β-Ga₂O₃, oxygen-site arsenic, 3-coordinated O site shared by two Ga tetrahedra, net charge -1, arsenic shifted off the lattice site, phonon–carrier scattering omitted, N_defect = 1×10^20 cm^-3
functional: PBEsol (partly with r2SCAN force constants) + T-matrix and Boltzmann transport
remark: the same calculation in r2SCAN missed its lab check on dopants that give free carriers; the defect's scattering is probably a little low
defect contribution to the mean phonon scattering rate at 1.5 THz: 8.5 ns⁻¹
defect contribution to the mean phonon scattering rate at 2 THz: 64 ns⁻¹
defect contribution to the mean phonon scattering rate at 3 THz: 120 ns⁻¹
defect contribution to the mean phonon scattering rate at 4 THz: 120 ns⁻¹
defect contribution to the mean phonon scattering rate at 6 THz: 110 ns⁻¹

zinc-blende GaAs (F-43m), B on As's site, charge -2, no free-carrier scattering, 1e20 defects/cm³
functional: PBEsol (partly with r2SCAN force constants) + T-matrix and Boltzmann transport
remark: the same calculation in r2SCAN missed its lab check on dopants that give free carriers; the defect's scattering is probably a little low
defect contribution to the mean phonon scattering rate at 0.5 THz: 0.016 ns⁻¹
defect contribution to the mean phonon scattering rate at 1 THz: 0.30 ns⁻¹
defect contribution to the mean phonon scattering rate at 1.5 THz: 2.6 ns⁻¹
defect contribution to the mean phonon scattering rate at 2 THz: 17 ns⁻¹
defect contribution to the mean phonon scattering rate at 3 THz: 61 ns⁻¹
defect contribution to the mean phonon scattering rate at 4 THz: 16 ns⁻¹

C (Fd-3m), Cl on C's site, charge -1, 2 unpaired electrons, no free-carrier scattering, 1e20 defects/cm³
functional: PBEsol (partly with r2SCAN force constants) + T-matrix and Boltzmann transport
remark: the same calculation in r2SCAN missed its lab check on dopants that give free carriers; leaves out scattering by the defect's spin or reorientation; from a small supercell, whose images affect the defect strongly; the force constants are rough
defect contribution to the mean phonon scattering rate at 4 THz: 1.0 ns⁻¹
defect contribution to the mean phonon scattering rate at 6 THz: 12 ns⁻¹
defect contribution to the mean phonon scattering rate at 8 THz: 240 ns⁻¹
defect contribution to the mean phonon scattering rate at 12 THz: 120 ns⁻¹
defect contribution to the mean phonon scattering rate at 16 THz: 160 ns⁻¹
defect contribution to the mean phonon scattering rate at 24 THz: 140 ns⁻¹

GaN, gallium-site silicon, charge +1, defect conc. 1E20 cm-3, w/o free-carrier scattering
functional: PBEsol (partly with r2SCAN force constants) + T-matrix and Boltzmann transport
remark: the same calculation in r2SCAN missed its lab check on dopants that give free carriers; the defect's scattering is probably a little low
defect contribution to the mean phonon scattering rate at 1 THz: 0.027 ns⁻¹
defect contribution to the mean phonon scattering rate at 1.5 THz: 0.14 ns⁻¹
defect contribution to the mean phonon scattering rate at 2 THz: 0.45 ns⁻¹
defect contribution to the mean phonon scattering rate at 3 THz: 2.4 ns⁻¹
defect contribution to the mean phonon scattering rate at 4 THz: 9.4 ns⁻¹
defect contribution to the mean phonon scattering rate at 6 THz: 51 ns⁻¹

AlN, nitrogen-site arsenic, uncharged defects, concentration 1×10^20 cm^-3
functional: PBEsol (partly with r2SCAN force constants) + T-matrix and Boltzmann transport
remark: the same calculation in r2SCAN missed its lab check
defect contribution to the mean phonon scattering rate at 2 THz: 2.1 ns⁻¹
defect contribution to the mean phonon scattering rate at 3 THz: 46 ns⁻¹
defect contribution to the mean phonon scattering rate at 4 THz: 410 ns⁻¹
defect contribution to the mean phonon scattering rate at 6 THz: 85 ns⁻¹
defect contribution to the mean phonon scattering rate at 8 THz: 120 ns⁻¹
defect contribution to the mean phonon scattering rate at 12 THz: 120 ns⁻¹

alpha-Al₂O₃, silicon interstitial defect, charge +4, defect conc. 1E20 cm-3, w/o free-carrier scattering
functional: HSE06 (partly with r2SCAN force constants) + T-matrix and Boltzmann transport
remark: the same calculation in r2SCAN missed its lab check on dopants that give free carriers; the defect's scattering is probably a little low
defect contribution to the mean phonon scattering rate at 2 THz: 3.1 ns⁻¹
defect contribution to the mean phonon scattering rate at 3 THz: 16 ns⁻¹
defect contribution to the mean phonon scattering rate at 4 THz: 52 ns⁻¹
defect contribution to the mean phonon scattering rate at 6 THz: 350 ns⁻¹
defect contribution to the mean phonon scattering rate at 8 THz: 260 ns⁻¹
defect contribution to the mean phonon scattering rate at 12 THz: 280 ns⁻¹

zinc blende BAs, zinc interstitial defect, charge +2, defect conc. 1E20 cm-3, w/o free-carrier scattering
functional: PBEsol (partly with r2SCAN force constants) + T-matrix and Boltzmann transport
remark: the same calculation in r2SCAN missed its lab check on dopants that give free carriers
defect contribution to the mean phonon scattering rate at 1.5 THz: 0.41 ns⁻¹
defect contribution to the mean phonon scattering rate at 2 THz: 1.8 ns⁻¹
defect contribution to the mean phonon scattering rate at 3 THz: 33 ns⁻¹
defect contribution to the mean phonon scattering rate at 4 THz: 110 ns⁻¹
defect contribution to the mean phonon scattering rate at 6 THz: 91 ns⁻¹
defect contribution to the mean phonon scattering rate at 8 THz: 54 ns⁻¹

3C-SiC (No. 216), carbon-site tantalum, 1E20 defects/cm3 of charge +1, Ta relaxes away from the ideal site, phonon scattering by carriers not included
functional: HSE06 (partly with r2SCAN force constants) + T-matrix and Boltzmann transport
remark: the same calculation in r2SCAN missed its lab check on dopants that give free carriers; the defect's scattering is probably a little low; from a small supercell, whose images affect the defect strongly
defect contribution to the mean phonon scattering rate at 2 THz: 5.2 ns⁻¹
defect contribution to the mean phonon scattering rate at 3 THz: 120 ns⁻¹
defect contribution to the mean phonon scattering rate at 4 THz: 700 ns⁻¹
defect contribution to the mean phonon scattering rate at 6 THz: 110 ns⁻¹
defect contribution to the mean phonon scattering rate at 8 THz: 230 ns⁻¹
defect contribution to the mean phonon scattering rate at 12 THz: 160 ns⁻¹